formula  space group  case  functional  remark  result
shorted metal-ferroelectric-metal structure of Pca2_1 ZrO2(001) with Mo(110) as top and bottom electrodes  -  8 cation planes thick, bcc Mo strained to fit the film, abrupt single-domain model, polarization counted from cubic fluorite, with 1/2 F added for each outermost cation at its top interface, polarized toward the top interface  RPBE on r2SCAN+rVV10 geometries  the same calculation in HSE06 missed its lab check  electron injection barrier at the electrode from which the polarization points away 1.23 eV; electron barrier Φe at the interface with positive bound polarization charge 1.37 eV; hole Schottky barrier height with polarization pointing away from the interface 2.71 eV; hole Schottky barrier height with polarization pointing toward the interface 2.57 eV
amorphous In-Ga-Zn oxide (In:Ga:Zn = 2:3:1)  -  Ga atom (bonded to 4 O; 3.92 Å from the defect) at interstitial H (charge -1; as a hydroxyl; nearest metals In at 2.6 Å, In at 2.7 Å, In at 2.7 Å, In at 2.8 Å and In at 2.9 Å)  HSE06 on r2SCAN geometries  such values missed their lab check; a learned potential made the glass; it may ionize in a larger cell; metals trap two of the electrons, and in HSE06 such forms are almost never as stable as charge +1; includes a lasting rearrangement of the glass  ⁷¹Ga NMR quadrupolar coupling parameter C_Q -13.0 MHz
the reaction Si3H8* → SiH3SiHSiH3* + H* on Si-terminated C54-TiSi2(111) precovered with 8.8 Br per nm²  -  1.36 nm² cell  harmonic transition-state theory on r2SCAN+rVV10//rev-vdW-DF2  the same calculation in rev-vdW-DF2 missed its lab check on clean surfaces' barriers; the layer has a lower arrangement that the search missed; the surface itself rearranges; counts from the reactant's rearranged layer; the top may be too high, as its layer is in a higher form than the reactant's; the search may have missed a lower arrangement of the layer; may include a further rebuilding of the surface; the layer is metastable  log10 of the reactive sticking probability at 300 °C, assuming no blocking by the layer -21.4
short-circuited TiN(111)/HfO2(001)/TiN(111) capacitor with a polar Pca2_1 film and Ti-terminated electrodes  -  8 cation planes thick, rock-salt TiN strained to fit the film, abrupt single-domain model, polarization counted from cubic fluorite, with 1/2 O removed and 1/2 N added for each outermost cation at its top interface, polarized away from the top interface  r2SCAN+rVV10  not checked against measurements  Ez in the film (+z along the out-of-plane polarization) -1.5 MV/cm
amorphous Ga-Zn-O with Ga:Zn = 1:2  -  Ga atom (bonded to 4 O; 3.72 Å from the defect) at an O vacancy (charge +2; the missing O was bonded to 1 Ga and 3 Zn; nearest metals Zn at 2.3 Å, Zn at 2.4 Å, Zn at 2.7 Å, Ga at 3.0 Å and Ga at 3.5 Å)  HSE06 on r2SCAN geometries  such values missed their lab check; a learned potential made the glass  ⁷¹Ga NMR quadrupolar coupling parameter C_Q -21.0 MHz
B impurity in a Σ13 [-111](431) symmetric tilt boundary of BCC W  -  interstitial occupancy, solute areal density of 0.98×10¹⁴ cm⁻²  r2SCAN + Landauer transport  this method missed its lab check on pure metals' clean boundaries; the functionals differ widely on the added resistance; may not be converged  solute-induced increase in specific grain boundary resistance -0.030 fΩ m²; resistance–area product (RA) 1.45 fΩ m²; mean probability of electron backscattering at the interface 54.5 %; specific Landauer conductance (per unit area) 0.3752 ×10¹⁵ S/m²
rhombohedral NbLiO3  R3c  erbium-for-niobium substitution  HSE06  this charge state isn't settled  Er–O nearest-neighbour bond length for charge 0 2.14 angstrom; erbium displacement from the lattice site in the 0 charge state 0.11 angstrom; Er–O nearest-neighbour bond length for charge -2 2.14 angstrom; erbium displacement from the lattice site in the -2 charge state 0.04 angstrom
β-Si3N4  P63/m  rhenium-for-silicon substitution, charge +1, spin 1, about Cs symmetry, nucleus: Si with 4 N at 1.71 to 1.76 Å, 2.93 Å from the atom with the most spin  PBEsol on HSE06 geometries  -  atomic spin population (Voronoi partitioning) 0.013 electrons
m-HfO2  -  tantalum-for-hafnium substitution complexed with a scandium-for-hafnium substitution, lowest-energy configuration for each charge state  DD-r2SCAN  the supercell may bias an open shell's anisotropy; not checked against measurements  biaxial strain coefficient of the formation energy ((001) plane, tensile strain positive) in charge state -1, Fermi energy at the valence-band maximum 11 meV/%; formation energy strain slope, uniaxial tension ∥ [100], q = -1, EF − E_VBM = 0 -45 meV/%
complex of hydrogen with silicon-site nitrogen close to where Si4O5N2 meets (001)-oriented Si  -  2.1 Å from interface 1 on the Si side  HSE06  one site in one model; includes a wider rearrangement of the stack; the passivant doesn't stay bonded at the defect; not checked against measurements  E_bind (EF at Si VBM, relative to interstitial H at 5.5 Å depth in Si, positive = bound) 0.94 eV; Eb (relative to H_i at 5.5 Å depth in Si, EF = EV + Eg/2 of Si, positive if bound) 2.07 eV; H binding energy referenced to an interstitial site 5.5 Å inside the Si (Fermi energy at the CBM of Si, positive if favorable) 2.46 eV
H2 adsorbed on Mo(321) already carrying 7.2 Br adatoms per square nanometre  -  surface cell area 1.11 nm²  optB88-vdW//rev-vdW-DF2  the same calculation in rev-vdW-DF2 missed its lab check on clean surfaces; it may split as it lands  change in adsorption energy relative to the clean surface (positive = weaker binding) 0.23 eV
amorphous In-Ga-Zn oxide (In:Ga:Zn = 4:1:1)  -  In atom (bonded to 6 O; 3.14 Å from the defect) at an O vacancy (charge +2; the missing O was bonded to 2 In and 1 Zn; nearest metals In at 2.3 Å, Zn at 2.4 Å, In at 2.6 Å, Zn at 2.9 Å and In at 3.1 Å)  LAK on r2SCAN geometries  such values missed their lab check, which had only other elements; a learned potential made the glass  ¹¹⁵In NQCC (C_Q) 130 MHz
wurtzite ZnO  P63mc  N on O's site, charge +1, 2 unpaired electrons  r2SCAN  -  d(N–Zn) to the closest Zn atom 1.95 angstrom; 2nd shortest N-Zn interatomic distance around N 1.97 angstrom; N–Zn distance (3rd nearest Zn atom) 1.98 angstrom; 4th shortest N–Zn interatomic distance 1.99 angstrom
tetragonal Nb-Al compound NbAl3  I4/mmm  potassium diffusing by the vacancy mechanism, substitutional on the Al site, paired with an Al vacancy, chemical potentials limited by the elemental phases or spontaneous vacancy formation, competing compounds neglected  RPBE on r2SCAN geometries  the same calculation in r2SCAN missed its lab check; an upper bound; diffusion in real samples may be far faster  activation energy of diffusion with equilibrium vacancies, Nb-rich 2.98 eV; activation energy of diffusion with equilibrium vacancies, Al-rich 3.54 eV
the reaction SiH3Cl* → SiH2Cl* + H* on Ni/Si-terminated NiSi(111) precovered with 1.9 Me-amd per nm²  -  1.54 nm² cell, Me-amd: N,N'-dimethylacetamidinate  RPBE//rev-vdW-DF2  the layer rearranges into a higher form than its reference, and a lower one may exist; the search may have missed a lower arrangement of the layer; the barrier may be too low, as DFT didn't follow the whole path; getting through the layer probably has a higher barrier  activation energy of the reverse reaction from the separately adsorbed products 1.45 eV; transition-state level on the energy profile, with the gas-phase reactant as zero 0.12 eV
HfSe2-supported SnSSe layer (S-Sn-Se bottom to top) in AbC BcA registry  -  stacking sequence read from the bottom up, capital letters denote anions, lattice-matched by strain  r2SCAN+rVV10  not checked against measurements  stacking energy relative to AbC AbC 15.61 meV per unit cell; distance from the top atomic plane of the lower layer to the bottom atomic plane of the upper layer 3.158 angstrom; electrostatic potential jump from the vacuum below to the vacuum above 212.1 mV; rigid-layer shear mode frequency 12.4 cm-1; rigid-layer breathing mode frequency 27.7 cm-1; transferred electron density Δn (bottom layer → top layer) 2.81 ×10¹² cm⁻²
otherwise H-passivated C(110) diamond surface  -  reaction PH3(g) → PH2* + H* (dissociative adsorption) at two bonded surface atoms (bare C and bare C), 1.07 nm² surface cell  HSE06-D3(BJ)//r2SCAN+rVV10  r2SCAN+rVV10 missed its lab check on barriers  energy barrier measured from the adsorbed state 0.30 eV; saddle-point energy relative to the separated reactants 0.01 eV; reverse barrier height Eb,rev 2.65 eV; energetic span of the reaction path (largest rise from any state to a later one) 0.30 eV
α-cristobalite SiO2(101) with 4.9 single silanols per nm²  -  band of the bend of OH bonded to Si (the higher in wavenumber of 2 such; one mode per cell) at the reacting site after the step B-O-H* + HfCl4 → B-O-HfCl3* + HCl (earlier: BCl3 binds at O-H and loses Cl as HCl, then H2O replaces the grafted group's Cl with OH, releasing HCl (twice)), 1.6 nm² cell  r2SCAN+rVV10  not checked against measurements; the product may have lower forms  infrared intensity I⊥ (per cell, field perpendicular to the surface plane) 9.6 km/mol
gaseous Y(NH2)(OEt)2  -  name: amidodiethoxoyttrium  ωB97M-V//ωB97X-D3(BJ)  -  contribution of nitrogen 2p atomic orbitals to the molecular orbital that loses an electron on vertical ionization 89 %; contribution of yttrium 4d atomic orbitals to the molecular orbital that loses an electron on vertical ionization 7 %; root-mean-square orbital radius r_rms of the electron removed by vertical ionization 1.3 angstrom
C_3≡Si• defect near the interface of SiO2 on the polar faces of 4H-SiC  -  0.8 Å into the 4H-SiC from interface 1, the Si face, (0001), of 4H-SiC against SiO2, total charge 0, reaction: Si-F → bare Si + F in a nearby bond  r2SCAN + transition-state theory with a kT/h prefactor  one path at one site in one model; the bonds that change differ from those named; not checked against measurements  log10 k_forward (s⁻¹) at 125 °C -11.0; log10 k_forward (s⁻¹) at 400 °C -1.0; reverse rate per second, log10, at T = 125 °C 8.9; reverse rate per second, log10, at T = 400 °C 10.8
cubic zirconium carbide (ZrC)  Fm-3m  antimony diffusing by the vacancy mechanism, occupying the C lattice site, associated with a missing C atom  PBEsol on r2SCAN geometries  the same calculation in r2SCAN missed its lab check  activation energy for diffusion with a frozen-in vacancy concentration 3.17 eV
gas-phase dissociative ionization e⁻ + Zr(NMe2)3(OSiH3) → Zr(NMe2)2(OSiH3) + NMe2⁺ (rearranged) + 2 e⁻  -  -  PBE0-D3(BJ)//ωB97X-D3(BJ)  not checked against measurements  thermochemical threshold at 0 K 9.53 eV
cubic aluminum antimonide (AlSb)  F-43m  S_Sb substitutional defect at a 30° Shockley partial with Sb core, Burgers vector 1/6⟨112⟩, line along ⟨110⟩, glide plane (111), core structure: glide set, with its core atoms paired along the line, one defect per 17.5 Å of line  HSE06 on r2SCAN geometries  the same calculation in r2SCAN missed its lab check in Si; includes the potential of a charged line, which depends on the cell  defect–dislocation binding energy at midgap EF, q = -1 at the core and q = +1 in the bulk, positive for attraction 1.51 eV; defect–dislocation binding energy for q = +1, positive for attraction 0.27 eV; defect–dislocation binding energy for q = -1, positive for attraction 2.56 eV
Ba4Ti3O10 (Ruddlesden-Popper)  -  (001) film at +2% biaxial strain, space group Fmm2, the ideal Ruddlesden-Popper cell's axes a ≤ b, single domain at 0 K and fixed strain  PBEsol  the same calculation in r2SCAN+rVV10 missed its lab check; the cell is polar, so this may be a frozen ferroelectric's response  lowest principal static k-value 25.5; second-largest principal static dielectric constant 29.9; largest eigenvalue of the static dielectric tensor 40.1